Task: estimate the r2SCAN+U result for MnFeF6 (C2/c).
Answer: stabilisation energy of non-collinear magnetic order with respect to the lowest-energy collinear order 0.0 meV per magnetic atom, noncollinear stabilization energy with the crystal structure held fixed 0.0 meV per magnetic atom, energy gain of noncoplanar order over the lowest coplanar or collinear state 0.0 meV per magnetic atom, energy gain of the lowest magnetic state found (collinear or noncollinear) over the trial's own order 0.0 meV per magnetic atom, resultant moment per magnetic site with spin orientations relaxed 0.00 μ_B and magnetization allowing for noncollinear spins 0.00 T